Simulation summary

formula & system & theory & phosphorus–carbon bond length [Å] \\
\hline
gaseous trimethylphosphine (PMe3) & P atom (bonded to 3 C), isolated molecule & r2SCAN+rVV10 & 1.84 \\